Within LAK on r²SCAN geometries, an O atom (bonded to 2 Ga and 2 Zn; to 1 Ga and 3 Zn without the defect; 2.21 Å from the defect) at an O vacancy (charge +2; the missing O was bonded to 1 In, 1 Ga and 1 Zn; nearest metals In at 1.8 Å, Zn at 2.1 Å, Ga at 2.5 Å, Zn at 2.8 Å and Zn at 3.1 Å) in amorphous InGaZnO4 of low density (5.24 g/cm³) (remark: such values missed their lab check; a learned potential made the glass; includes a lasting rearrangement of the glass) is found to have a C_Q (e²qQ/h) of ¹⁷O of 3.19 MHz.